compound & space group & case & theory & remark & result \\
\hline
Ba$_{2}$AuO$_{2}$Br & R$\bar{3}$m & - & BEEF-vdW & doubtful & m$_{h}$* (harmonic average over directions) 4.926 m_e \\
AlSbSiS & P3m1 & - & mBEEF & - & m$_{h}$* (harmonic average over directions) 0.243 m_e \\
InSc$_{3}$N$_{4}$ & R3m & ε$_{biax}$ = +3.6% in the (0001) plane, all other strains zero & PBEsol & - & m$_{h}$* (harmonic average over directions) 0.624 m_e; energy difference ΔE with respect to the unstrained lattice 36.69 meV/atom; average in-plane stress (tensile positive) 10.64 GPa \\
cadmium cyanamide (CdCN$_{2}$) & R$\bar{3}$m & - & vdW-DF-cx & doubtful & m$_{h}$* (harmonic average over directions) 0.689 m_e \\
dibarium trisilicate (Ba$_{2}$Si$_{3}$O$_{8}$) & P2$_{1}$ & (001) in-plane biaxial strain of +0.75% & PBEsol & doubtful & m$_{h}$* (harmonic average over directions) 4.707 m_e \\
C10H6B2F4N4 & C2/m & - & HSE06+D3 & doubtful & m$_{h}$* (harmonic average over directions) 2.186 m_e \\
TeAsBr & P3m1 & on the lattice of TeAsI & rev-vdW-DF2 & - & m$_{h}$* (harmonic average over directions) 0.916 m_e \\
Cs4Rb4ZnHgBi4 & C2/m & at 1 GPa & WC & doubtful & m$_{h}$* (harmonic average over directions) 1.040 m_e \\
boron nitride (BN) & P$\bar{6}$m2 & uniaxial strain ∥ [1$\bar{1}$00]: +3%, transverse dimensions constant & HLE16 & doubtful & m$_{h}$* (harmonic average over directions) 1.928 m_e \\
GeH2Br2 & C2/m & - & rVV10 & doubtful & m$_{h}$* (harmonic average over directions) 1.819 m_e \\
HfSn$_{3}$S$_{7}$Se & R3m & (0001) in-plane biaxial strain of -0.8% & r2SCAN & - & m$_{h}$* (harmonic average over directions) 0.966 m_e; energy difference ΔE with respect to the unstrained lattice 1.065 meV/atom; average in-plane stress (tensile positive) -0.821 GPa \\
ScAl3B2N6 & P3m1 & at 10 GPa & GLLB-SC & - & m$_{h}$* (harmonic average over directions) 1.261 m_e \\